Calculated properties

| compound | symmetry | system | functional | result |
|---|---|---|---|---|
| WS2 | - | primary W recoil, 2H polytype, coordinated by 6 S, 150-atom supercell, T = 0 K, r2SCAN+rVV10 lattice parameters, recoil direction about 3° from [0001] and 48° from the direction to a bonded neighbor, impact parameter 0.2 Å with the S atom 4.7 Å ahead | r²SCAN molecular dynamics | maximum kinetic energy of any atom other than the PKA at a recoil energy of 6.91 eV 0.6 eV; maximum kinetic energy of any atom other than the PKA at a recoil energy of 11.9 eV 1.0 eV; maximum kinetic energy of any atom other than the PKA at a recoil energy of 14.3 eV 2.7 eV; maximum kinetic energy of any atom other than the PKA at a recoil energy of 15.7 eV 1.3 eV; maximum kinetic energy of any atom other than the PKA at a recoil energy of 17.2 eV 1.4 eV |
| BN | - | primary N recoil, hexagonal BN structure, atom with 3 B neighbours, 192 atoms at 0 K, lattice from r2SCAN+rVV10, recoil direction [0.76 -1 0.24 -0.22] (24° from a bond), passing 0.6 Å from the B atom 1.3 Å along the path | r²SCAN molecular dynamics | maximum kinetic energy of any atom other than the PKA at a recoil energy of 11.9 eV 3.7 eV; maximum kinetic energy of any atom other than the PKA at a recoil energy of 17.2 eV 5.6 eV; maximum kinetic energy of any atom other than the PKA at a recoil energy of 20.6 eV 6.9 eV; maximum kinetic energy of any atom other than the PKA at a recoil energy of 24.8 eV 8.3 eV; maximum kinetic energy of any atom other than the PKA at a recoil energy of 29.7 eV 10.1 eV; maximum kinetic energy of any atom other than the PKA at a recoil energy of 32.6 eV 11.0 eV |
| MoS2 | - | recoiling Mo atom, 2H polytype, bonded to 6 S, 150-atom cell at 0 K, at r2SCAN+rVV10's lattice, kicked along [0.69 0.31 -1 -0.51], 31° from pointing at a bonded neighbour, on a line that passes 1.2 Å from the S atom 2.1 Å ahead | r²SCAN molecular dynamics | maximum kinetic energy of any atom other than the PKA at a recoil energy of 24.8 eV 6.7 eV |
| hexagonal SiC | P63mc | primary C recoil, 4H polytype, PKA on one of the inequivalent sites with 4 Si nearest neighbors, 192-atom supercell at 0 K, recoil along [0.45 0.55 -1 0.12], 26° from the direction to a bonded neighbor, impact parameter 0.8 Å with the C atom 3.0 Å ahead | r²SCAN molecular dynamics | maximum kinetic energy of any atom other than the PKA at a recoil energy of 42.8 eV 10.5 eV; maximum kinetic energy of any atom other than the PKA at a recoil energy of 46.9 eV 11.1 eV; maximum kinetic energy of any atom other than the PKA at a recoil energy of 51.4 eV 13.5 eV |
| cubic InP | F-43m | primary In recoil, PKA bonded to 4 P, 144-atom supercell, 0 K, recoil along [0.34 0.92 -1], 49° from the direction to a bonded neighbor, impact parameter 1.0 Å relative to the In atom 4.0 Å ahead | r²SCAN molecular dynamics | maximum kinetic energy of any atom other than the PKA at a recoil energy of 6.91 eV 0.8 eV; maximum kinetic energy of any atom other than the PKA at a recoil energy of 8.29 eV 1.2 eV; maximum kinetic energy of any atom other than the PKA at a recoil energy of 9.95 eV 1.4 eV; maximum kinetic energy of any atom other than the PKA at a recoil energy of 11.9 eV 1.7 eV; maximum kinetic energy of any atom other than the PKA at a recoil energy of 13.1 eV 1.9 eV; maximum kinetic energy of any atom other than the PKA at a recoil energy of 14.3 eV 2.2 eV |